- Fe$_3$CoPdNi(010) (space group Amm2, #38), 3.7 Å film: r2SCAN+rVV10 work function Φ 4.53 eV
- BaFe$_2$S$_4$ (space group P6$_3$, #173), Co replacing Fe, 1 in 8: LDA total spin magnetic moment of the cell 1 μB, maximum atom-resolved spin moment 2.526 μB